Relaxed structures from a DFT study of these cases:
- an O vacancy with 2 N in place of 2 O beside it near the interface of amorphous ZrO2 on amorphous Al2O3
- an O vacancy near the interface of amorphous ZrO2 on amorphous Al2O3

They can include metastable forms and reference structures, such as a clean host or a free molecule. Learned potentials proposed many of the starting structures, and made any amorphous part.

A periodic cell (Al52N2O155Zr40, charge +3, net moment 1 μB), relaxed in r2SCAN:
249
Lattice="11 0 0 0 11 0 0 0 23.5601" pbc="T T T"
O 0.666 4.505 0.133
Zr 10.97 6.551 0.142
Al 3.232 7.133 0.104
Zr 4.586 2.248 0.435
Zr 1.08 9.459 0.369
O 9.579 3.083 0.523
O 7.008 7.254 0.491
O 2.284 0.142 0.585
O 3.676 5.412 0.57
Zr 8.108 1.77 0.859
O 10.042 8.278 1.026
Zr 7.987 8.899 1.084
Zr 4.444 9.987 1.066
O 1.602 7.537 1.298
O 4.321 7.775 1.437
O 8.556 10.907 1.432
O 7.383 4.987 1.581
O 0.812 1.931 1.66
O 6.273 9.81 1.789
Zr 5.307 5.798 1.874
O 4.34 1.062 2.003
O 4.957 3.663 2.011
Zr 10.965 3.793 2.138
O 10.186 5.852 2.089
O 0.734 9.78 2.391
O 6.967 1.611 2.653
O 3.301 9.868 2.739
Zr 2.035 0.584 2.765
O 1.601 4.3 3.036
Zr 10.602 8.03 3.005
O 8.476 8.903 3.132
Zr 2.916 7.929 3.253
Zr 8.238 5.301 3.383
O 3.899 6.15 3.391
O 6.608 6.695 3.374
O 9.449 3.572 3.548
Zr 7.384 10.742 3.473
Zr 5.164 2.388 3.581
O 1.19 6.998 3.949
O 3.282 1.573 4.115
O 9.07 0.68 4.155
O 6.876 3.866 4.202
O 9.372 6.906 4.356
O 0.938 0.74 4.455
O 6.003 9.511 4.45
Zr 2.606 4.986 4.563
O 4.346 3.904 4.71
Zr 7.446 7.895 4.872
O 10.871 8.934 4.936
Zr 8.329 2.437 4.96
O 6.483 1.363 5.188
O 3.348 8.388 5.172
Zr 10.374 10.799 5.516
O 1.756 3.394 5.625
O 7.52 5.882 5.623
O 8.389 9.694 5.659
Zr 2.33 1.411 5.938
Zr 10.924 7.097 5.914
Zr 5.772 4.74 5.969
Zr 4.745 9.456 6.096
O 10.251 5.125 6.248
O 1.647 5.935 6.211
O 9.963 1.836 6.27
O 4.127 0.441 6.356
O 4.196 5.951 6.519
O 6.447 8.245 6.64
O 7.697 3.36 6.695
O 1.314 10.811 6.711
O 4.901 3.279 7.212
Zr 0.782 4.105 7.237
O 9.239 7.369 7.301
Zr 5.827 1.432 7.403
Zr 8.5 5.167 7.4
Zr 7.821 9.538 7.585
O 9.951 10.356 7.618
Zr 2.881 6.893 7.703
O 0.745 7.938 7.718
O 7.781 0.659 7.818
O 1.671 2.296 7.912
O 3.533 8.827 7.924
O 5.801 10.312 7.869
O 6.499 5.323 7.966
Zr 9.544 1.529 8.256
O 10.05 3.627 8.349
Zr 0.87 9.954 8.433
O 1.497 5.47 8.613
O 4.199 1.128 9.033
Zr 5.185 4.289 9.044
O 6.312 2.504 9.18
O 8.962 5.696 9.326
Zr 10.043 7.428 9.255
O 4.07 6.091 9.384
Zr 4.33 10.097 9.443
O 0.046 0.722 9.512
O 8.503 8.808 9.524
Zr 2.266 1.824 9.832
O 3.295 3.676 9.801
O 2.287 10.568 9.803
O 5.701 8.489 9.933
O 9.022 2.173 10.148
O 0.159 8.875 10.121
O 2.362 7.462 10.324
Zr 9.738 4.085 10.48
Zr 2.185 5.319 10.522
O 0.922 3.635 10.621
O 5.869 10.898 10.699
Zr 5.541 1.843 10.909
O 10.856 6.114 10.983
Zr 4.396 7.39 11.003
O 5.658 4.131 11.086
Zr 7.239 9.486 11.056
Zr 10.189 0.854 11.459
O 3.673 1.633 11.499
O 3.713 9.21 11.465
Zr 1.584 9.035 11.624
O 1.279 1.401 11.797
O 8.36 4.67 11.78
O 8.286 0.164 11.87
O 3.402 5.979 12.203
O 10.193 2.771 12.311
Al 6.884 3.999 12.295
Al 0.913 3.136 12.368
N 6.879 7.801 12.399
O 10.934 10.078 12.353
O 6.737 2.264 12.584
Al 10.93 6.272 12.757
Al 2.753 1.23 12.956
O 1.226 7.478 13.021
O 0.855 4.809 13.12
N 6.861 9.015 13.05
Al 8.052 1.277 13.404
O 2.104 10.474 13.403
O 2.215 2.872 13.587
Al 7.551 6.57 13.58
O 9.33 6.144 13.697
Al 2.823 6.617 13.791
O 4.235 0.661 13.898
O 9.755 0.711 13.85
O 6.931 4.887 13.899
Al 0.287 10.662 14.061
O 3.563 8.214 14.192
O 8.57 2.764 14.447
Al 3.536 10.013 14.423
Al 8.929 4.463 14.458
O 6.969 0.433 14.562
O 4.558 5.968 14.629
Al 1.542 4.105 14.807
Al 6.872 9.669 14.799
Al 5.461 1.283 14.962
Al 10.164 2.049 15.037
O 0.797 1.197 15.068
O 6.85 7.296 15.091
Al 5.62 4.754 15.235
O 2.063 5.81 15.241
O 10.649 3.988 15.304
Al 4.906 7.615 15.276
O 5.385 3.01 15.393
O 5.207 9.517 15.449
O 10.797 9.667 15.434
O 8.209 9.272 15.873
O 2.959 10.728 15.951
O 8.449 5.219 16.055
Al 2.11 1.301 16.245
O 2.241 3.17 16.191
Al 8.204 7.505 16.3
O 9.638 1.271 16.531
O 9.952 7.152 16.473
Al 9.339 10.476 16.576
Al 10.228 5.29 16.705
Al 0.079 8.51 16.733
O 5.205 0.939 16.753
O 4.347 7.443 16.934
Al 2.275 6.256 16.999
O 5.898 4.877 17.066
Al 4.328 10.362 17.121
Al 5.525 2.635 17.215
O 1.645 7.933 17.34
O 7.269 2.855 17.547
O 0.733 5.508 17.532
Al 7.675 4.646 17.577
Al 8.536 1.689 17.812
O 7.328 7.253 17.795
O 8.012 0.023 17.851
O 2.522 1.514 17.931
O 10.338 9.736 17.85
Al 2.541 3.365 17.968
O 9.593 4.384 18.145
O 3.203 5.173 18.055
Al 5.597 7.77 18.118
O 5.592 9.546 18.185
O 3.034 10.089 18.401
O 4.422 3.155 18.519
Al 4.899 5.021 18.645
Al 2.167 8.674 18.878
Al 6.998 10.232 19.014
O 1.16 3.536 19.123
Al 0.175 5.04 19.246
O 7.613 5.122 19.291
O 9.127 2.094 19.383
O 5.303 6.628 19.397
Al 2.664 0.507 19.479
Al 7.992 6.947 19.547
Al 10.69 10.389 19.467
O 0.844 0.652 19.745
O 9.727 6.87 19.673
Al 8.82 3.867 19.845
O 7.638 8.816 19.802
O 0.703 9.001 19.831
O 1.137 6.263 20.142
O 3.062 7.931 20.168
O 6.675 0.469 20.29
Al 0.971 2.323 20.406
O 5.3 4.444 20.42
O 2.733 2.025 20.459
Al 3.947 3.237 20.627
Al 0.014 7.568 20.596
O 9.414 10.79 20.588
Al 8.247 1.307 20.77
O 10.281 4.267 20.757
O 3.709 10.648 20.785
Al 2.677 6.327 21.029
O 7.847 3.079 21.13
Al 5.655 6.068 21.215
O 7.234 6.909 21.248
O 2.946 4.54 21.364
Al 3.92 8.89 21.42
Al 5.242 0.291 21.47
Al 7.189 8.644 21.506
O 5.041 2.236 21.615
O 5.621 9.37 21.714
Al 6.361 3.441 21.904
O 4.277 6.957 21.97
O 0.393 2.397 22.098
O 0.032 8.086 22.294
Al 9.476 10.611 22.349
O 8.413 0.994 22.522
Al 10.293 3.841 22.565
O 6.276 5.046 22.629
O 8.361 9.279 22.632
O 1.895 6.359 22.664
O 9.341 5.49 22.937
Al 2.432 4.546 23.13
O 3.054 8.922 23.058
O 0.018 10.957 23.081
O 5.055 0.349 23.239
O 2.707 2.77 23.432
Al 1.22 1.52 23.492
O 6.549 2.678 23.549
Al 7.671 5.713 23.504

A periodic cell (Al52N2O155Zr40, charge +3, net moment 1 μB), relaxed in r2SCAN:
249
Lattice="11 0 0 0 11 0 0 0 23.5601" pbc="T T T"
O 0.68 4.486 0.122
Zr 10.983 6.521 0.15
Zr 1.064 9.43 0.344
Zr 4.567 2.201 0.428
O 2.268 0.108 0.548
O 9.573 3.061 0.518
O 3.751 5.34 0.521
O 6.989 7.195 0.506
Zr 8.087 1.763 0.844
O 9.958 8.202 0.999
Zr 7.96 8.853 1.045
Zr 4.405 9.962 1.065
O 1.432 7.548 1.415
O 8.503 10.887 1.415
O 4.296 7.687 1.451
O 0.812 1.91 1.632
O 7.374 4.915 1.584
O 6.232 9.755 1.765
Zr 5.323 5.717 1.899
O 4.308 0.993 1.995
O 4.917 3.603 2.067
Zr 10.985 3.774 2.148
O 10.171 5.777 2.089
O 0.606 9.843 2.323
O 6.926 1.572 2.64
Zr 1.966 0.528 2.735
O 3.201 9.769 2.71
Zr 10.611 8.017 2.964
O 1.605 4.254 3.1
O 8.455 8.878 3.107
Zr 2.908 7.806 3.232
Zr 8.252 5.254 3.385
O 3.912 6.021 3.416
O 6.62 6.648 3.358
Zr 7.373 10.692 3.421
Zr 5.136 2.31 3.592
O 9.456 3.526 3.56
O 1.163 6.983 3.973
O 9.025 0.653 4.149
O 3.232 1.499 4.096
O 6.868 3.819 4.223
O 9.372 6.871 4.335
O 0.877 0.714 4.435
O 5.989 9.463 4.413
Zr 2.666 4.872 4.641
Zr 7.453 7.836 4.841
O 4.358 3.716 4.904
O 10.837 8.912 4.908
Zr 8.332 2.415 4.959
O 6.441 1.331 5.201
O 3.351 8.24 5.163
Zr 10.322 10.757 5.512
O 7.531 5.824 5.619
O 1.698 3.328 5.668
O 8.337 9.672 5.661
Zr 2.261 1.355 5.902
Zr 10.947 7.071 5.891
Zr 4.747 9.345 6.043
Zr 5.84 4.631 6.081
O 1.67 5.885 6.204
O 4.08 0.37 6.325
O 9.92 1.785 6.282
O 10.292 5.109 6.277
O 4.208 5.811 6.552
O 6.446 8.146 6.595
O 7.751 3.359 6.71
O 1.24 10.789 6.704
Zr 5.738 1.284 7.261
Zr 0.797 4.079 7.314
O 9.241 7.323 7.308
Zr 8.55 5.173 7.428
O 5.166 3.216 7.555
Zr 7.801 9.466 7.575
O 9.855 10.349 7.585
Zr 2.893 6.857 7.669
O 0.734 7.957 7.701
O 5.794 10.199 7.744
O 3.591 8.755 7.873
O 7.645 0.692 7.955
O 1.783 2.271 7.98
O 6.559 5.35 8.011
Zr 9.457 1.516 8.268
O 10.066 3.604 8.355
Zr 0.791 10.021 8.481
O 1.48 5.509 8.63
O 4.459 1.118 9.041
Zr 5.267 4.499 9.28
Zr 10.157 7.386 9.254
O 8.983 5.668 9.389
O 4.017 6.144 9.361
Zr 4.355 9.973 9.407
O 10.836 0.601 9.544
O 8.583 8.756 9.524
O 2.351 10.618 9.689
Zr 2.594 1.882 9.826
O 5.768 8.334 9.835
O 3.397 3.763 10.042
O 8.987 2.234 10.148
O 0.208 8.867 10.135
O 6.418 3.222 10.384
O 2.359 7.496 10.387
O 6.077 10.699 10.369
Zr 9.758 4.072 10.526
O 0.862 3.747 10.579
Zr 2.112 5.437 10.601
O 10.842 6.196 11
Zr 7.247 9.27 10.976
Zr 4.586 7.232 11.086
Zr 5.92 1.486 11.184
O 5.816 5.485 11.204
O 3.833 9.211 11.4
Zr 10.098 0.867 11.497
O 3.975 1.492 11.526
O 1.481 1.493 11.619
Zr 1.676 9.05 11.626
O 8.017 0.494 11.882
Al 6.722 4.169 12.03
O 8.465 4.433 12.092
O 10.308 2.697 12.32
Al 0.994 3.162 12.293
O 3.297 6.005 12.253
O 10.946 10.169 12.315
N 6.603 7.904 12.485
Al 10.881 6.351 12.782
Al 2.841 1.265 12.892
O 6.53 2.482 12.854
O 1.182 7.554 13.049
O 0.813 4.848 13.066
N 6.914 9.117 13.051
O 2.128 10.526 13.351
Al 8.005 1.418 13.507
O 2.279 2.92 13.518
O 9.204 6.328 13.604
Al 7.394 6.692 13.604
O 6.831 4.995 13.848
Al 2.777 6.673 13.825
O 4.245 0.685 13.928
O 9.707 0.731 13.853
Al 0.286 10.717 14.046
Al 8.678 4.523 14.097
O 3.518 8.268 14.205
Al 3.522 10.059 14.429
O 8.587 2.829 14.477
O 6.96 0.494 14.624
O 4.507 6.031 14.654
Al 1.551 4.106 14.777
Al 6.872 9.725 14.839
O 0.815 1.244 15.004
Al 5.454 1.37 14.961
Al 10.191 2.139 15.019
O 6.788 7.402 15.122
Al 5.578 4.801 15.221
O 2.015 5.829 15.232
O 10.752 3.952 15.291
Al 4.864 7.675 15.294
O 5.335 3.07 15.43
O 5.189 9.564 15.439
O 10.823 9.706 15.415
O 8.434 5.235 15.93
O 8.238 9.297 15.858
O 2.929 10.74 15.954
Al 2.108 1.326 16.216
O 2.295 3.182 16.155
Al 8.226 7.508 16.26
O 9.969 7.153 16.404
O 9.675 1.31 16.508
Al 9.367 10.516 16.544
Al 10.211 5.23 16.577
Al 0.072 8.519 16.698
O 5.173 0.974 16.754
Al 2.206 6.251 16.992
O 4.343 7.513 16.954
O 5.888 4.931 17.053
Al 4.323 10.381 17.109
Al 5.504 2.661 17.224
O 1.629 7.939 17.335
O 7.25 2.88 17.527
Al 7.684 4.677 17.504
O 0.675 5.513 17.507
O 8.026 0.065 17.811
Al 8.547 1.736 17.766
O 7.357 7.264 17.766
O 10.336 9.743 17.827
O 2.479 1.53 17.915
Al 2.515 3.381 17.944
O 3.178 5.201 18.038
O 9.545 4.37 18.062
Al 5.628 7.797 18.101
O 5.608 9.576 18.165
O 3.037 10.1 18.401
O 4.39 3.182 18.52
Al 4.885 5.058 18.615
Al 2.166 8.68 18.864
Al 7.021 10.26 18.97
O 1.129 3.561 19.096
Al 0.124 5.071 19.211
O 7.608 5.136 19.25
O 9.12 2.098 19.357
O 5.312 6.652 19.377
Al 10.677 10.392 19.445
Al 2.637 0.523 19.459
Al 8.017 6.947 19.502
O 9.755 6.84 19.642
O 0.823 0.659 19.734
O 7.671 8.837 19.747
Al 8.787 3.864 19.803
O 0.693 9.004 19.822
O 1.127 6.245 20.158
O 3.04 7.93 20.175
O 6.67 0.471 20.268
O 2.709 2.04 20.436
Al 0.943 2.343 20.372
O 5.293 4.453 20.395
Al 3.941 3.24 20.58
Al 0.02 7.565 20.587
O 9.404 10.796 20.573
Al 8.24 1.312 20.742
O 10.249 4.255 20.727
O 3.681 10.66 20.788
Al 2.671 6.314 21.017
O 7.822 3.071 21.098
Al 5.705 6.062 21.163
O 7.26 6.933 21.201
Al 5.233 0.293 21.445
O 2.939 4.533 21.351
Al 7.195 8.665 21.438
Al 3.913 8.912 21.391
O 5.022 2.23 21.593
O 5.62 9.371 21.657
Al 6.343 3.431 21.882
O 4.322 6.937 21.931
O 0.378 2.39 22.077
O 0.058 8.062 22.297
Al 9.454 10.616 22.332
O 8.395 1.001 22.506
Al 10.28 3.827 22.548
O 6.321 5.042 22.581
O 8.34 9.277 22.605
O 1.951 6.366 22.707
O 9.347 5.467 22.938
Al 2.445 4.516 23.114
O 3.092 8.874 23.068
O 0.001 10.935 23.063
O 5.034 0.321 23.223
O 2.701 2.738 23.418
Al 1.205 1.497 23.459
O 6.514 2.674 23.543
Al 7.682 5.668 23.518
Al 3.408 7.068 23.555

A periodic cell (Al52N2O155Zr40, charge +3, net moment 1 μB), relaxed in r2SCAN:
249
Lattice="11 0 0 0 11 0 0 0 23.5601" pbc="T T T"
O 0.682 4.51 0.116
Zr 10.985 6.546 0.135
Al 3.233 7.128 0.117
Zr 1.074 9.463 0.341
Zr 4.585 2.227 0.417
O 9.585 3.094 0.516
O 7.022 7.238 0.487
O 2.28 0.134 0.575
O 3.697 5.405 0.552
Zr 8.11 1.779 0.827
O 10.019 8.274 0.989
Zr 7.971 8.905 1.055
Zr 4.41 9.981 1.071
O 1.612 7.55 1.278
O 4.323 7.767 1.45
O 8.562 10.916 1.399
O 7.409 4.96 1.566
O 0.813 1.926 1.658
O 6.258 9.824 1.755
Zr 5.331 5.753 1.866
O 4.348 1.02 1.978
O 4.962 3.627 2.006
Zr 10.978 3.797 2.135
O 10.185 5.845 2.069
O 0.67 9.826 2.332
O 6.958 1.6 2.591
O 3.254 9.831 2.747
Zr 2.001 0.566 2.778
O 1.626 4.295 3.009
Zr 10.564 8.104 2.973
O 8.462 8.918 3.11
Zr 2.956 7.882 3.28
Zr 8.274 5.314 3.371
O 3.921 6.093 3.376
O 6.631 6.661 3.37
Zr 7.369 10.758 3.452
Zr 5.171 2.307 3.578
O 9.498 3.581 3.585
O 1.169 7.058 3.913
O 3.268 1.528 4.11
O 9.039 0.653 4.206
O 6.942 3.885 4.204
O 9.395 6.929 4.356
O 0.943 0.681 4.495
O 6.027 9.512 4.471
Zr 2.709 4.835 4.553
O 4.422 3.802 4.721
Zr 7.445 7.901 4.884
O 10.889 8.985 4.874
Zr 8.341 2.449 4.997
O 6.492 1.371 5.119
O 3.379 8.301 5.224
O 1.742 3.296 5.603
Zr 10.356 10.784 5.564
O 7.547 5.941 5.701
O 8.454 9.565 5.737
Zr 0.094 7.098 5.782
Zr 2.322 1.332 5.987
Zr 5.852 4.704 5.966
O 1.676 5.809 6.072
Zr 4.767 9.4 6.163
O 4.168 0.363 6.296
O 9.987 1.878 6.291
O 10.212 5.336 6.426
O 4.207 5.863 6.397
O 7.726 3.425 6.707
O 6.451 8.242 6.672
O 1.25 10.813 6.818
O 4.914 3.214 7.194
Zr 0.723 4.077 7.178
O 1.016 7.98 7.378
Zr 5.763 1.354 7.484
Zr 8.469 5.202 7.549
Zr 2.898 6.854 7.564
O 9.883 10.357 7.645
O 7.754 0.696 7.728
Zr 7.821 9.496 7.677
O 1.59 2.315 7.919
O 8.969 7.456 7.947
O 6.421 5.295 7.966
O 3.702 8.699 8.012
O 5.798 10.272 7.992
Zr 9.515 1.535 8.274
O 10.027 3.644 8.39
O 1.564 5.391 8.5
Zr 0.69 9.747 8.451
O 3.922 0.996 8.83
Zr 5.118 4.198 9.006
O 6.12 2.385 9.292
O 4.014 6.037 9.302
O 10.974 0.704 9.547
Zr 4.247 10.115 9.513
O 8.616 5.43 9.58
Zr 2.203 1.735 9.777
O 8.345 9.267 9.788
O 2.128 10.41 9.789
O 3.269 3.621 9.854
Zr 9.288 7.37 9.934
O 10.949 8.643 10.074
O 8.921 2.134 10.16
O 2.231 7.397 10.275
O 5.735 8.509 10.256
Zr 2.117 5.269 10.424
O 0.866 3.629 10.591
Zr 9.718 3.978 10.568
O 5.718 0.056 10.749
Zr 4.222 7.339 10.885
O 5.765 4.231 11.047
O 10.649 6.065 11.065
Zr 7.085 9.733 11.247
Zr 5.597 2.032 11.259
O 3.571 9.178 11.432
Zr 10.14 0.832 11.493
O 3.697 1.593 11.476
N 7.481 6.883 11.639
Zr 1.473 8.993 11.566
O 1.287 1.375 11.765
O 8.145 0.389 12.007
Al 6.899 5.098 12.003
O 8.502 4.442 12.171
O 3.419 5.989 12.17
O 10.243 2.711 12.28
Al 0.948 3.123 12.35
O 10.86 10.063 12.348
Al 10.938 6.261 12.814
Al 2.739 1.204 12.934
O 1.246 7.466 12.99
O 6.394 2.093 13.084
O 0.867 4.79 13.094
N 7.351 9.149 13.26
Al 7.829 7.342 13.427
O 2.065 10.468 13.408
O 2.26 2.87 13.539
Al 8.059 1.393 13.586
O 9.352 6.388 13.708
O 6.798 5.041 13.821
Al 2.865 6.643 13.787
O 9.798 0.781 13.878
O 4.177 0.666 13.959
Al 8.535 4.595 14.098
Al 0.29 10.702 14.075
O 3.58 8.262 14.178
Al 3.502 10.029 14.442
O 8.637 2.88 14.481
O 4.504 6.041 14.63
Al 5.569 1.489 14.697
O 7.099 0.521 14.839
Al 1.607 4.094 14.796
O 6.845 7.411 14.999
Al 6.959 9.78 14.962
O 0.867 1.217 15.068
Al 10.24 2.17 15.069
Al 5.613 4.833 15.161
O 2.054 5.837 15.211
Al 4.934 7.673 15.253
O 5.333 3.113 15.399
O 10.859 3.913 15.381
O 5.242 9.56 15.448
O 10.808 9.684 15.427
O 8.453 5.267 15.942
O 8.267 9.234 16
O 2.957 10.67 16.032
O 2.41 3.182 16.146
Al 2.198 1.333 16.211
Al 8.246 7.416 16.249
O 10.004 7.13 16.444
O 9.695 1.303 16.524
Al 10.265 5.224 16.57
Al 9.391 10.506 16.582
O 5.186 1 16.697
Al 0.081 8.508 16.713
O 4.384 7.507 16.918
O 5.913 4.954 17.03
Al 2.274 6.277 16.963
Al 4.476 10.404 17.039
Al 5.514 2.659 17.155
O 1.669 7.969 17.332
O 7.264 2.895 17.506
Al 7.694 4.685 17.496
O 0.741 5.532 17.492
O 8.063 0.064 17.84
Al 8.546 1.739 17.752
O 7.362 7.223 17.757
O 10.394 9.752 17.849
O 2.5 1.548 17.916
Al 2.569 3.417 17.924
O 3.225 5.223 18.029
O 9.598 4.394 18.07
Al 5.65 7.78 18.085
O 5.651 9.566 18.168
O 3.12 10.13 18.44
O 4.422 3.188 18.512
Al 4.931 5.059 18.599
Al 2.18 8.674 18.875
Al 7.068 10.242 18.978
O 1.196 3.587 19.089
Al 0.169 5.091 19.182
O 7.638 5.127 19.246
O 9.134 2.111 19.342
Al 2.605 0.603 19.436
O 5.333 6.656 19.381
Al 8.032 6.933 19.501
Al 10.699 10.414 19.456
O 0.817 0.711 19.729
O 9.772 6.843 19.654
O 7.709 8.814 19.749
Al 8.834 3.873 19.788
O 0.736 9.036 19.844
O 1.163 6.28 20.116
O 3.087 7.933 20.148
O 6.708 0.472 20.255
Al 0.929 2.405 20.39
O 5.33 4.46 20.397
O 2.71 2.053 20.474
Al 3.971 3.248 20.554
Al 0.041 7.58 20.582
O 9.421 10.803 20.575
Al 8.27 1.33 20.733
O 10.32 4.228 20.709
O 3.683 10.655 20.68
Al 2.695 6.314 21.005
O 7.872 3.1 21.105
Al 5.694 6.073 21.185
O 7.266 6.921 21.213
O 2.978 4.54 21.344
Al 5.28 0.302 21.404
Al 7.221 8.655 21.438
Al 3.962 8.812 21.426
O 5.061 2.22 21.534
O 5.636 9.388 21.585
Al 6.367 3.445 21.854
O 4.311 6.964 21.952
O 0.394 2.405 22.101
O 0.05 8.085 22.283
Al 9.469 10.628 22.336
O 8.412 1.013 22.492
Al 10.297 3.846 22.547
O 6.306 5.046 22.604
O 1.919 6.36 22.645
O 8.343 9.298 22.605
O 9.36 5.488 22.904
O 3.086 8.921 23.038
Al 2.45 4.542 23.109
O 0.017 10.963 23.056
O 4.965 0.31 23.157
O 2.715 2.766 23.422
Al 1.22 1.522 23.487
O 6.528 2.653 23.498
Al 7.693 5.7 23.495
